Cu3AsS4 (space group Pmn21, no. 31), Pb_Cu center (site 1 of 2), 1 in every 12 substituted
functional: DFT (PBEsol)
substitution energy E_sub: 0.85 eV

Ge2C (space group P21, no. 4), neutral V_C center (site 2 of 2), 24-atom supercell
functional: DFT (PBEsol)
mean density of states in a window of roughly ±0.4 eV centred on E_F: 0.181 states/eV per atom

SrMg2Rh (space group R3m, no. 160), Zn_Mg center (site 1 of 2), 1 in every 16 substituted
functional: r²SCAN+SOC
substitution energy E_sub: -0.39 eV

NaBa4CuC2O10 (space group I-42m, no. 121), neutral V_Ba center, relative to the pure elements, supercell of 36 atoms
functional: r²SCAN+D4
E_form: 8.24 eV

ZrP2O6F2, H_F center in a sheet, 1 in every 6 substituted
functional: HSE06 hybrid DFT
remark: doubtful
electron affinity χ: 2.57 eV

Nb2VC2 (001) surface (space group C2/m, no. 12), slab thickness = 11.0 Å
functional: v2-sregTM
calculated band-gap energy: 0.00 eV

monoclinic Ba2BiSbO6
functional: HSE06 hybrid DFT
calculated band-gap energy: 2.81 eV

Cs2RuO2Cl4 (100) surface (space group I4/mmm, no. 139), slab thickness = 10.9 Å
functional: DFT (PBEsol)
surface energy per unit area: 0.10 J/m²